Calculated properties

Crystal & Symmetry & Method & Result \\
\hline
LiYSiO4 & P21/c & r²SCAN & average volume per atom 11.8 A^3/atom \\
CaTiN2 & P4/nmm & HSE06 & calculated minimum direct band gap 1.94 eV \\
VS & P-6m2 & PBE & bulk modulus B 168 GPa \\
RbKNb2O6 & Cm & r²SCANh & calculated band gap 3.70 eV \\